Simulation summary

| Compound | Space group | Theory | Result |
|---|---|---|---|
| SrPdSi | P2$_1$/c | r²SCAN | unscreened Drude plasma energy 2.58 eV; minimum unscreened plasma energy over polarizations 2.25 eV; energy of the lowest plasmon mode 12.53 eV; plasmonic quality factor −ε$_1$/ε$_2$ at 633 nm 0.22; solar absorptance α$_s$ (opaque) 47 %; luminous transmittance T$_{lum}$ for a 10 nm thin film 33 % |
| LaRu2Al3 | Cmcm | r²SCAN | unscreened Drude plasma energy 3.38 eV; minimum unscreened plasma energy over polarizations 3.19 eV; energy of the lowest plasmon mode 15.54 eV; plasmonic quality factor −ε$_1$/ε$_2$ at 633 nm 0.45; solar absorptance α$_s$ (opaque) 40 %; luminous transmittance T$_{lum}$ for a 10 nm thin film 35 % |
| Nb$_4$C$_2$BiS | P$\bar{6}$m2 | r²SCAN | unscreened Drude plasma energy 4.47 eV; minimum unscreened plasma energy over polarizations 3.27 eV; energy of the lowest plasmon mode 20.99 eV; plasmonic quality factor −ε$_1$/ε$_2$ at 633 nm 0.41; solar absorptance α$_s$ (opaque) 37 %; luminous transmittance T$_{lum}$ for a 10 nm thin film 24 % |
| ordered Ta$_{0.8}$Nb$_{0.2}$Ru | P4/mmm | r²SCAN | unscreened Drude plasma energy 4.80 eV; minimum unscreened plasma energy over polarizations 3.57 eV; energy of the lowest plasmon mode 15.59 eV; solar absorptance α$_s$ (opaque) 40 %; luminous transmittance T$_{lum}$ for a 10 nm thin film 18 %; hyperbolic spectral bandwidth Δ(ħω) 0.00 eV |
| ThNiAl$_4$Si$_2$ | P4/mmm | r²SCAN | unscreened Drude plasma energy 4.64 eV; minimum unscreened plasma energy over polarizations 4.12 eV; energy of the lowest plasmon mode 15.80 eV; solar absorptance α$_s$ (opaque) 39 %; luminous transmittance T$_{lum}$ for a 10 nm thin film 17 %; hyperbolic spectral bandwidth Δ(ħω) 0.00 eV |
| YbPtGe | Pnma | r²SCAN | unscreened Drude plasma energy 3.06 eV; minimum unscreened plasma energy over polarizations 2.49 eV; energy of the lowest plasmon mode 15.34 eV; solar absorptance α$_s$ (opaque) 44 %; luminous transmittance T$_{lum}$ for a 10 nm thin film 35 %; hyperbolic spectral bandwidth Δ(ħω) 0.00 eV |
| Ta$_6$MoCr | I4/mmm | r²SCAN | unscreened Drude plasma energy 6.28 eV; minimum unscreened plasma energy over polarizations 5.22 eV; energy of the lowest plasmon mode 22.24 eV; plasmonic quality factor −ε$_1$/ε$_2$ at 633 nm 0.03; solar absorptance α$_s$ (opaque) 37 %; luminous transmittance T$_{lum}$ for a 10 nm thin film 25 % |
| SrPdZn | Pnma | r²SCAN | unscreened Drude plasma energy 4.28 eV; minimum unscreened plasma energy over polarizations 3.85 eV; energy of the lowest plasmon mode 6.70 eV; plasmonic quality factor −ε$_1$/ε$_2$ at 633 nm 0.33; solar absorptance α$_s$ (opaque) 39 %; luminous transmittance T$_{lum}$ for a 10 nm thin film 31 % |
| Pd5In | C2/m | r²SCAN | unscreened Drude plasma energy 4.89 eV; minimum unscreened plasma energy over polarizations 4.21 eV; plasmonic quality factor −ε$_1$/ε$_2$ at 633 nm 0.52; solar absorptance α$_s$ (opaque) 33 %; luminous transmittance T$_{lum}$ for a 10 nm thin film 27 %; hyperbolic spectral bandwidth Δ(ħω) 0.00 eV |
| Y$_2$RuIn | P4/mmm | r²SCAN | unscreened Drude plasma energy 4.39 eV; minimum unscreened plasma energy over polarizations 3.98 eV; energy of the lowest plasmon mode 12.26 eV; solar absorptance α$_s$ (opaque) 45 %; luminous transmittance T$_{lum}$ for a 10 nm thin film 26 %; hyperbolic spectral bandwidth Δ(ħω) 0.00 eV |
| LiNb$_8$O$_{10}$ | I4$_1$/amd | r²SCAN | unscreened Drude plasma energy 1.74 eV; minimum unscreened plasma energy over polarizations 1.22 eV; energy of the lowest plasmon mode 13.32 eV; solar absorptance α$_s$ (opaque) 65 %; luminous transmittance T$_{lum}$ for a 10 nm thin film 48 %; hyperbolic spectral bandwidth Δ(ħω) 0.00 eV |
| WAlSi | Fdd2 | r²SCAN | unscreened Drude plasma energy 3.54 eV; minimum unscreened plasma energy over polarizations 3.19 eV; energy of the lowest plasmon mode 21.10 eV; solar absorptance α$_s$ (opaque) 56 %; luminous transmittance T$_{lum}$ for a 10 nm thin film 22 %; hyperbolic spectral bandwidth Δ(ħω) 0.00 eV |
| Yb2MnS4 | Fd-3m | r²SCAN | unscreened Drude plasma energy 0.91 eV; energy of the lowest plasmon mode 17.70 eV; solar absorptance α$_s$ (opaque) 80 %; luminous transmittance T$_{lum}$ for a 10 nm thin film 89 %; interband ε$_2$ averaged over 800–2500 nm 7.0 |
| RhCuB | Fdd2 | r²SCAN | unscreened Drude plasma energy 3.11 eV; minimum unscreened plasma energy over polarizations 2.62 eV; energy of the lowest plasmon mode 15.92 eV; solar absorptance α$_s$ (opaque) 46 %; luminous transmittance T$_{lum}$ for a 10 nm thin film 24 %; hyperbolic spectral bandwidth Δ(ħω) 0.00 eV |
| Tm$_3$Ru | Pnma | r²SCAN | unscreened Drude plasma energy 1.97 eV; minimum unscreened plasma energy over polarizations 1.80 eV; energy of the lowest plasmon mode 13.12 eV; solar absorptance α$_s$ (opaque) 44 %; luminous transmittance T$_{lum}$ for a 10 nm thin film 23 %; hyperbolic spectral bandwidth Δ(ħω) 0.00 eV |
| BaGa2 | Imma | r²SCAN | unscreened Drude plasma energy 2.26 eV; minimum unscreened plasma energy over polarizations 1.87 eV; energy of the lowest plasmon mode 11.27 eV; solar absorptance α$_s$ (opaque) 43 %; luminous transmittance T$_{lum}$ for a 10 nm thin film 15 %; hyperbolic spectral bandwidth Δ(ħω) 0.00 eV |
| ScZrGa | P63/mmc | r²SCAN | unscreened Drude plasma energy 1.83 eV; energy of the lowest plasmon mode 15.44 eV; solar absorptance α$_s$ (opaque) 47 %; luminous transmittance T$_{lum}$ for a 10 nm thin film 29 %; interband ε$_2$ averaged over 800–2500 nm 36 |
| Zr$_9$Mo$_4$Ru | P6$_3$/mmc | r²SCAN | unscreened Drude plasma energy 2.27 eV; minimum unscreened plasma energy over polarizations 2.19 eV; energy of the lowest plasmon mode 10.56 eV; plasmonic quality factor −ε$_1$/ε$_2$ at 633 nm 0.17; solar absorptance α$_s$ (opaque) 36 %; luminous transmittance T$_{lum}$ for a 10 nm thin film 16 % |
| Ni5GeSe2 | I4/mmm | r2SCAN+rVV10 | unscreened Drude plasma energy 2.98 eV; minimum unscreened plasma energy over polarizations 0.75 eV; energy of the lowest plasmon mode 19.38 eV; plasmonic quality factor −ε$_1$/ε$_2$ at 633 nm 0.24; solar absorptance α$_s$ (opaque) 41 %; luminous transmittance T$_{lum}$ for a 10 nm thin film 24 % |
| β-brass (CuZn) | - | r²SCAN | unscreened Drude plasma energy 9.88 eV; energy of the lowest plasmon mode 2.49 eV; interband threshold energy E$_{ib}$ 2.48 eV; extent of the optically clear region above the plasmon energy 0.00 eV; plasmonic quality factor −ε$_1$/ε$_2$ at 633 nm 12; solar absorptance α$_s$ (opaque) 16 % |
| Sr$_2$CuAu$_4$Si$_3$ | P$\bar{4}$m2 | r²SCAN | unscreened Drude plasma energy 4.64 eV; minimum unscreened plasma energy over polarizations 3.45 eV; energy of the lowest plasmon mode 13.08 eV; plasmonic quality factor −ε$_1$/ε$_2$ at 633 nm 0.10; solar absorptance α$_s$ (opaque) 41 %; luminous transmittance T$_{lum}$ for a 10 nm thin film 29 % |
| ZrTa$_2$Tc$_3$ | P4/mmm | r²SCAN | unscreened Drude plasma energy 5.70 eV; minimum unscreened plasma energy over polarizations 5.28 eV; energy of the lowest plasmon mode 12.37 eV; solar absorptance α$_s$ (opaque) 43 %; luminous transmittance T$_{lum}$ for a 10 nm thin film 11 %; hyperbolic spectral bandwidth Δ(ħω) 0.00 eV |
| Pd$_4$GeSe$_8$ | R$\bar{3}$m | r²SCAN | unscreened Drude plasma energy 3.26 eV; energy of the lowest plasmon mode 18.64 eV; plasmonic quality factor −ε$_1$/ε$_2$ at 633 nm 0.17; solar absorptance α$_s$ (opaque) 44 %; luminous transmittance T$_{lum}$ for a 10 nm thin film 24 %; hyperbolic spectral bandwidth Δ(ħω) 0.00 eV |
| BaCu$_3$Si$_2$ | C2/m | r²SCAN | unscreened Drude plasma energy 4.18 eV; minimum unscreened plasma energy over polarizations 2.66 eV; energy of the lowest plasmon mode 12.51 eV; plasmonic quality factor −ε$_1$/ε$_2$ at 633 nm 0.16; solar absorptance α$_s$ (opaque) 43 %; luminous transmittance T$_{lum}$ for a 10 nm thin film 34 % |